Simulation summary

[DFT-PBEsol] MgIn2HfO6 (R-3), -1% uniaxial strain along [1-100]: energy relative to the unstrained cell = 0.853 meV/atom, uniaxial stress, positive in tension = -2.042 GPa
[DFT-PBEsol] trigonal Cd1 Pb5 Se1 Te5 (#156), -2.4% (0001) biaxial strain: energy relative to the unstrained cell = 7.482 meV/atom, mean in-plane stress, positive in tension = -1.603 GPa
[PET-OMat-S (machine-learned potential)] YNi4Cd (F-43m), +1% biaxial strain in the (001) plane, other dimensions held: energy relative to the unstrained cell = 2.582 meV/atom, mean in-plane stress, positive in tension = 2.789 GPa
[MACE-MPA-0 (machine-learned potential)] Ag3Pd3Sn2 (R3m), +6.75% shear strain between [0001] and [1-100]: energy relative to the unstrained cell = 4.308 meV/atom, shear stress = 1.160 GPa
[PET-OMat-S (machine-learned potential)] monoclinic Si4 Ti3 V2 (#14), (001) biaxial strain, ε∥ = +1.5%, ε⊥ = 0: energy relative to the unstrained cell = 7.216 meV/atom, mean in-plane stress, positive in tension = 5.138 GPa
[rev-vdW-DF2] Ti2SnPtS8 (P3m1), -1.6% biaxial strain in the (0001) plane: energy relative to the unstrained cell = 5.614 meV/atom, mean in-plane stress, positive in tension = -2.825 GPa
[SevenNet-0 (machine-learned potential)] tetragonal Cu1 Fe1 Ga2 (#123), uniaxial strain ε = -1.2% along [001]: energy relative to the unstrained cell = 0.251 meV/atom, uniaxial stress, positive in tension = -0.505 GPa
[PET-OMat-S (machine-learned potential)] RuPt2NiAl4 (Cmmm), -1% biaxial strain in the (010) plane: energy relative to the unstrained cell = 1.300 meV/atom, mean in-plane stress, positive in tension = -1.584 GPa
[hybrid DFT (HSE06)] kyanite (Al2SiO5) (P-1), +3% uniaxial strain along [010], other dimensions held (remark: doubtful: two programs disagree under PBEsol): energy relative to the unstrained cell = 8.870 meV/atom
[MS-B86bl] rhombohedral Hg1 S1 Te3 Zn3 (#160), (0001) biaxial strain, ε∥ = +1.5%, ε⊥ = 0 (remark: doubtful: the cell isn't fully relaxed): energy relative to the unstrained cell = 4.608 meV/atom, mean in-plane stress, positive in tension = 1.503 GPa
[SevenNet-l3i5 (machine-learned potential)] Zn4InPbSi2As8 (Amm2), -1% uniaxial strain along [010]: energy relative to the unstrained cell = 0.429 meV/atom, uniaxial stress, positive in tension = -0.559 GPa
[PET-OMAD-S (machine-learned potential)] bcc Sr, +0.75% (111) biaxial strain: energy relative to the unstrained cell = 0.602 meV/atom, mean in-plane stress, positive in tension = 0.253 GPa
[PET-OMAD-S (machine-learned potential)] rhombohedral perovskite KNbO3, -3% (11-20) biaxial strain: energy relative to the unstrained cell = 20.09 meV/atom, mean in-plane stress, positive in tension = -9.364 GPa
[DFT-PBEsol] rhombohedral As1 S3 Tl3 (#160), +0.8% (0001) biaxial strain: energy relative to the unstrained cell = 0.284 meV/atom, mean in-plane stress, positive in tension = 0.242 GPa
[PET-OMat-S (machine-learned potential)] tetragonal Cu2 Se4 Sr1 (#88), (001) biaxial strain, ε∥ = +3.6%, ε⊥ = 0: energy relative to the unstrained cell = 18.40 meV/atom, mean in-plane stress, positive in tension = 2.993 GPa
[PET-OMat-S (machine-learned potential)] rhombohedral Bi2 Fe1 O6 Sr1 (#146), uniaxial ε_[0001] = +3%, ε⊥ = 0: energy relative to the unstrained cell = 5.277 meV/atom, uniaxial stress, positive in tension = 3.634 GPa
[PET-OMat-S (machine-learned potential)] CrCo2PdN (P4/mmm), +2.4% uniaxial strain along [001]: energy relative to the unstrained cell = 4.350 meV/atom, uniaxial stress, positive in tension = 4.978 GPa
[PET-OMAD-S (machine-learned potential)] tetragonal Pb4 S1 Sn1 Te4 (#139), uniaxial strain ε = -1.6% along [001]: energy relative to the unstrained cell = 3.210 meV/atom, uniaxial stress, positive in tension = -2.109 GPa
[PET-OMAD-S (machine-learned potential)] Pd5AuBi4 (Immm), +2.25% shear strain between [010] and [001]: energy relative to the unstrained cell = 0.475 meV/atom, shear stress = 0.380 GPa
[PET-OMAD-S (machine-learned potential)] chalcopyrite CdGeP2, (110) biaxial strain, ε∥ = +2.4%, ε⊥ = 0: energy relative to the unstrained cell = 12.70 meV/atom, mean in-plane stress, positive in tension = 3.637 GPa
[rSCAN] rhombohedral Ag1 F2 H1 (#166), -1% (0001) biaxial strain: energy relative to the unstrained cell = 0.213 meV/atom, mean in-plane stress, positive in tension = -0.114 GPa
[DFT (LDA)] rock-salt BaS (Fm-3m), +1.6% biaxial strain in the (111) plane: energy relative to the unstrained cell = 3.297 meV/atom, mean in-plane stress, positive in tension = 1.158 GPa
[r²SCAN+rVV10] YGaI2Cl2 (P-1), +2% biaxial strain in the (001) plane: energy relative to the unstrained cell = 1.721 meV/atom, mean in-plane stress, positive in tension = 0.412 GPa
[PET-OMAD-S+D3(BJ) (machine-learned potential)] triclinic Br4 Ga1 Hg1 (#2), +4.5% (001) biaxial strain: energy relative to the unstrained cell = 7.774 meV/atom, mean in-plane stress, positive in tension = 0.799 GPa
[MACE-MPA-0 (machine-learned potential)] hexagonal In2 Pd1 Y6 (#189), +2.4% shear, axes [1-100] and [11-20]: energy relative to the unstrained cell = 0.941 meV/atom, shear stress = 0.439 GPa
[PET-MAD-S 1.6 (machine-learned potential)] trigonal Ba3 Mg4 Sb6 Zn2 (#157), uniaxial strain ε = -1.6% along [11-20]: energy relative to the unstrained cell = 1.574 meV/atom, uniaxial stress, positive in tension = -1.007 GPa
[PET-MAD-S 1.6 (machine-learned potential)] monoclinic Ca2 Ge1 S4 (#11), uniaxial strain ε = -1.2% along [001]: energy relative to the unstrained cell = 0.746 meV/atom, uniaxial stress, positive in tension = -0.870 GPa
[PET-OMat-S (machine-learned potential)] CrGaB2O6 (R-3), +2.25% uniaxial strain along [0001], other dimensions held: energy relative to the unstrained cell = 3.167 meV/atom, uniaxial stress, positive in tension = 4.875 GPa
[DFT (r2SCAN)] rhombohedral BiAlO3, (11-20) biaxial strain, ε∥ = +1%, ε⊥ = 0: energy relative to the unstrained cell = 1.846 meV/atom, mean in-plane stress, positive in tension = 3.069 GPa
[PET-MAD-S 1.6+D3(BJ) (machine-learned potential)] orthorhombic AgAlO2, uniaxial strain ε = +1.5% along [010]: energy relative to the unstrained cell = 0.906 meV/atom, uniaxial stress, positive in tension = 1.493 GPa
[SevenNet-l3i5 (machine-learned potential)] orthorhombic In1 Pd2 Pt6 (#44), (100) biaxial strain, ε∥ = +2.25%, ε⊥ = 0: energy relative to the unstrained cell = 21.00 meV/atom, mean in-plane stress, positive in tension = 8.703 GPa
[PET-OMAD-S (machine-learned potential)] orthorhombic Al1 Ga4 N8 Sc1 Y2 (#38), uniaxial ε_[001] = -3%, ε⊥ = 0: energy relative to the unstrained cell = 6.235 meV/atom, uniaxial stress, positive in tension = -5.059 GPa